Calculated properties

isolated Ir adatom at an Ti-alloyed B-type step edge on Ir(111) (Ti in alternate edge sites) | transition-state theory on r²SCAN+rVV10 (remark: this method missed its lab check on barriers; the adatom is metastable, as it's lower once it enters or rearranges the surface; the program warned about an electronic state; the added element's arrangement is assumed; the prefactor is assumed, and may be tenfold off; only a scale, as the barrier is under 3 kT) | interlayer mass-transport rate per path, exchange mechanism, downward, at 250 °C 3e+11 s⁻¹ | interlayer mass-transport rate per path, exchange mechanism, downward, at 400 °C 4.9e+11 s⁻¹
a single Ir adatom at an A step (with a square microfacet) of Cu(111) | transition-state theory on PBEsol with r²SCAN+rVV10's prefactor (remark: the same calculation in r2SCAN+rVV10 missed its lab check on barriers; the adatom is metastable, as it's lower once it enters or rearranges the surface; the prefactor is assumed, and may be tenfold off; only a scale, as the barrier is under 3 kT) | interlayer mass-transport rate per path, exchange mechanism, downward, at 25 °C 8.1e+11 s⁻¹ | interlayer mass-transport rate per path, exchange mechanism, downward, at 100 °C 9.8e+11 s⁻¹ | interlayer mass-transport rate per path, exchange mechanism, downward, at 250 °C 1.2e+12 s⁻¹ | interlayer mass-transport rate per path, exchange mechanism, downward, at 400 °C 1.4e+12 s⁻¹
single Ru adatom at the triangular-microfacet B-type step edge of Ru(0001), Al-substituted at every third edge site | transition-state theory on r²SCAN+rVV10 with PBEsol's prefactor (remark: this method missed its lab check on barriers; the program warned about an electronic state; functionals disagree on its spin; the slab's magnetism may be an artefact; the added element's arrangement is assumed; the prefactor is assumed, and may be tenfold off) | interlayer mass-transport rate per path, exchange mechanism, downward, at 25 °C 3e+08 s⁻¹ | interlayer mass-transport rate per path, exchange mechanism, downward, at 100 °C 1.9e+09 s⁻¹ | interlayer mass-transport rate per path, exchange mechanism, downward, at 250 °C 1.7e+10 s⁻¹ | interlayer mass-transport rate per path, exchange mechanism, downward, at 400 °C 5.4e+10 s⁻¹